Calculated properties

* Fe2Pd2Pt in I4/mmm: DFT (r2SCAN) heat of formation -0.23 eV atom⁻¹